First-principles data

[vdW-DF-C09] Zr5Sb3S [P-31m], V_S^0 center, 54-atom cell, from the pure elements (remark: doubtful: it includes the strain energy of another functional's geometry): defect formation enthalpy ΔHf = 3.09 eV
[r2SCAN] zirconium orthosilicate [I41/amd], Na_Si center, 1 in 6: substitution energy = 12.09 eV